Calculated properties

[r2SCAN] BaMgSeS [Pmm2, orthorhombic]: volume = 27.2 A^3/atom